Simulation summary

F-covered monoclinic ZrO₂(-111), 18.0 F atoms/nm², reaction Zr* + 4 F* + 4 Hacac(g) → Zr vacancy + Zr(acac)4(g) + 4 HF(g) at a top Zr atom (originally bonded to already come out onto the surface, 6.4 Å from its site, and has 6 F), reconstructed surface, 1.33 nm² cell / HSE06-D3(BJ)//r²SCAN+rVV10 (remark: r2SCAN+rVV10 missed its lab check on which materials etch; the surface has many rebuilt forms, and lower ones may exist; the surface is metastable, as it has a lower form) / net reaction energy per atom removed: 2.63 eV
the aqueous cleavage of the Si-N bond of Si(NH2)3-NH2 (a cluster model of silicon nitride) by acid hydrolysis with H3O⁺, 3 further explicit waters, etchant at 1 mol/L, associative path / LC-ωPBE-D3(BJ)/SMD//B3LYP-D4 (remark: this method missed its lab check; the change with temperature is unreliable; ωB97M-V's Si-N barriers are far below those from measured etch rates) / log10 of the per-bond transition state theory rate in s⁻¹ at 80 °C in 1 M etchant: 6.4 / log10 of the per-bond transition state theory rate in s⁻¹ at 160 °C in 1 M etchant: 7.8
bixbyite In₂O₃ in Ia-3, Se_O, charge +2, atom: Se with 1 O at 1.84 Å and 3 In at 2.45 to 2.69 Å, part of the defect / HSE06 ΔSCF on r²SCAN geometries (remark: such values missed their lab check, which had only other elements) / ΔE_B(Se 3d) relative to Se_O (q = 0): 2.66 eV
the gas-phase reaction TiEt3 → TiEt2 + Et / r²SCAN-D4//PBE0-D3(BJ) / ΔH_diss(298 K) of the bond: 225.2 kJ mol⁻¹
W native oxide, modeled as a-WO₃ with 4.1 OH/nm², reaction OH* + AcOH → OAc* + H2O (AcOH = acetic acid), simulation cell cross-section 1.46 nm² / rev-vdW-DF2//r²SCAN+rVV10 (remark: r2SCAN+rVV10 missed its lab check on barriers; from a constrained structure, not a true saddle; one patch of a glass that a learned potential made) / barrier height measured from the adsorbed state: 1.13 eV / transition-state energy relative to the separated reactants: 0.09 eV
a-InGaZnO₄ cooled at a rate of 270 × 10¹² K/s, O atom (bonded to 2 In, 1 Ga and 1 Zn; 3.54 Å from the defect) at an O vacancy (charge 0; the missing O was bonded to 2 In and 1 Ga; nearest metals In at 1.7 Å, In at 1.8 Å, Ga at 2.4 Å, Ga at 3.5 Å and In at 3.7 Å) / DFT-r2SCAN (remark: not checked against measurements; a learned potential made the glass; includes a lasting rearrangement of the glass; with the core hole its sign may differ) / initial-state O 1s core-level binding energy shift relative to the O average in the defect-free film: -0.08 eV / change in the atom's initial-state O 1s binding energy on introducing the defect: 0.06 eV
a (111) superlattice of perovskite SrTiO3 and LaAlO3, 1 and 1 cation planes in turn, stress-free, space group I-4, pseudocubic axes a ≤ b ≤ c / DFT (LDA) (remark: the same calculation in r2SCAN+rVV10 missed its lab check; omits the quantum motion that keeps real SrTiO3 non-polar) / ω_soft (E ∥ a): 38 cm⁻¹ / ω_soft (E ∥ b): 38 cm⁻¹ / soft-mode frequency (E ∥ c): 150 cm⁻¹ / fraction of the a-axis ionic permittivity due to the soft mode: 0.31 / fraction of the b-axis ionic permittivity due to the soft mode: 0.31 / fraction of the c-axis ionic permittivity due to the soft mode: 0.17
Fe2P-type Pt2Ge in P-62m, r2SCAN structure / r²SCAN + SOC / ballistic-limit conductance per cross-sectional area, current crossing the (0001) plane: 0.440 ×10¹⁵ S/m² / ballistic-limit conductance per cross-sectional area, current crossing the (10-10) plane: 0.291 ×10¹⁵ S/m² / ballistic-limit conductance per cross-sectional area, current crossing the (11-20) plane: 0.298 ×10¹⁵ S/m² / ballistic-limit conductance per cross-sectional area, current crossing the (10-11) plane: 0.398 ×10¹⁵ S/m²
CoAl in Pm-3m, slip by [001] on (110), under 2% compressive biaxial strain in the plane / RPBE on r²SCAN geometries (remark: not checked against measurements) / γ_us (normal relaxation only): 1796 mJ/m²
polar dissociation of an isolated MoOCl(NH₂) molecule to MoOCl⁺ and NH₂⁻ by electron impact / ωB97M-V//ωB97X-D3(BJ) (remark: not checked against measurements; a ground state's spin is unsure) / thermochemical onset at 0 K: 11.32 eV
bcc Mo(110) / 15 atomic planes of O-terminated monoclinic MoO2(010) / bcc Mo(110) junction, layers given from bottom to top, coincidence supercell of 12:3:12 surface cells, strain ≤ 2.8%, close-packed directions rotated by 12° then 12° from one crystal to the next / DFT-r2SCAN (remark: this method missed its lab check; an idealized interface; a layer is distorted or partly rebuilt) / W_ad between the MoO₂ and the upper Mo: 2.98 J m⁻²
GaAs(110)-supported Ru_2 cluster (bare support), most stable structure found, including reactions with the surface / rev-vdW-DF2 (remark: the same calculation in r2SCAN+rVV10 missed its lab check; an atom lies within the surface; it reacts with the surface, and a lower structure may well be missing) / average adatom–adatom binding energy per atom of the cluster, isolated-adatom reference (positive = attractive): 0.68 eV / formation energy per atom relative to the bulk metal: 1.73 eV / binding energy per atom relative to free atoms (positive = bound): 5.43 eV
W in Im-3m, Sn_W at the (112) CTB / PBEsol on r²SCAN geometries (remark: not checked against measurements) / E_seg at the site nearest the fault plane, negative for binding: -0.208 eV / segregation energy at the lowest-energy site near the fault (negative = bound): -0.354 eV
amorphous In-Ga oxide (In:Ga = 3:1), O atom (bonded to 3 In and 1 Ga at 1.87 to 2.32 Å), defect-free, quenched sample 4 / HSE06 on r²SCAN geometries (remark: such values missed their lab check; a learned potential made the glass) / ¹⁷O C_Q: 2.16 MHz
OH-covered wurtzite CoO(0001) (5.7 bridging OH/nm²) as a model for the native oxide on Co, HfCl4 adsorbed on a full inhibitor layer of acetic acid (bound by AcOH + OH* → C2H3O2* + H2O; 5.7 per nm²), less one molecule per cell,, lateral cell area 1.40 nm², under 10 Pa of gas / transition-state theory on rev-vdW-DF2//r²SCAN+rVV10 (remark: not checked against measurements; this method nearly closes the oxide's gap; with estimated vibrations) / log10 of the equilibrium fractional coverage by the intact molecule at 250 °C, ignoring reactions: 0.0
surface decomposition of Ru(CH₃CH)* to Ru* + CH₃CH* over Ru(0001) / RPBE//rev-vdW-DF2 / activation energy from the adsorbed reactant: 0.42 eV
amorphous In-Ga-O with In:Ga = 1:1, In atom (bonded to 5 O; 2.97 Å from the defect) at interstitial H (charge -1; as H on metal; nearest metals In at 1.8 Å, Ga at 2.3 Å, Ga at 2.9 Å, In at 3.0 Å and Ga at 3.2 Å) / HSE06 on r²SCAN geometries (remark: such values missed their lab check, which had only other elements; a learned potential made the glass; usually not the lowest form at this charge) / C_Q (e²qQ/h) of ¹¹⁵In: -230 MHz
CH₃F* → CH₃* + F* on the Si-terminated Mo₃Si(110) surface / RPBE//rev-vdW-DF2 (remark: a structure isn't fully relaxed; the reactant is unbound in this method, so this means little) / activation energy from the adsorbed reactant: 0.87 eV
formation of Ta(NH)F* and HF* from Ta(NH)F₂* and H* on the nitrogen-terminated (10-11) facet of ε-TaN / harmonic transition-state theory on rev-vdW-DF2 (remark: this method missed its lab check on barriers; freeing the products takes more than this barrier; only an estimate, as no saddle converged; a reactant or product has no intact minimum) / common logarithm of the rate constant of the forward reaction in s⁻¹ per site, at 200 °C and unit coverages: -17.5 / common logarithm of the rate constant of the forward reaction in s⁻¹ per site, at 300 °C and unit coverages: -12.0 / common logarithm of the rate constant of the forward reaction in s⁻¹ per site, at 400 °C and unit coverages: -8.1
a free-standing (101) film of 7 cation layers cut from rutile (P42/mnm) SnO2, bare / r²SCAN+rVV10 (remark: not checked against measurements) / surface energy per unit area (mean of both faces): 1.93 J m⁻² / E − E_bulk(rutile, P42/mnm): 468.4 meV per cation / magnitude of the vacuum potential step across the slab: 0.00 eV
2H-WSe₂, (Hᵢ + V_Se) complex, 2H polytype, at the measured lattice, charge +1, C3v symmetry, local vibrational mode: the 2nd highest of 2, 2-fold degenerate / DFT-HSE06 / harmonic frequency: 837 cm⁻¹
electron-impact dissociative attachment of AsHCl₂ gas forming AsCl₂ and H⁻ / CCSD(T)//ωB97X-D3(BJ) (remark: not checked against measurements) / thermochemical onset at 0 K: 2.06 eV
the aqueous cleavage of the Si-C bond of Si(CH2SiH3)F2-CH2SiH3 (a cluster model of SiC or SiCO) by acid hydrolysis with H3O⁺, 3 further explicit waters, etchant at 1 mol/L, direct path with no adduct / ωB97M-V/SMD//B3LYP-D4 (remark: this method missed its lab check; probably too high, as the hydronium must stay beside the bond) / Gibbs energy change ΔG for forming the prereaction complex from the separated reactants at 25 °C: 36.9 kJ mol⁻¹ / relative Gibbs free energy of transition state 1 (H transfer, 25 °C, separated reactants = 0): 189.7 kJ mol⁻¹ / intermediate Gibbs free energy w.r.t. reactants at infinite separation (unbroken bond, 25 °C): 185.7 kJ mol⁻¹ / Gibbs energy of the second transition state relative to the separated reactants (Si-O forms, Si-C breaks and H transfer, 25 °C): 191.6 kJ/mol / Gibbs free energy of the product complex relative to the separated reactants at 25 °C: -36.5 kJ mol⁻¹
interstitial F in amorphous In-Ga-Zn oxide (In:Ga:Zn = 10:1:1), at a site where it rests at charge -1 as a fluoride ion, with F bonded to In at 2.14 Å, In at 2.17 Å, Fermi level at the conduction band minimum, against ½F2 / DFT-HSE06 (remark: a learned potential made the glass; not checked against measurements; one site in one model) / formation energy in charge state -1: -2.44 eV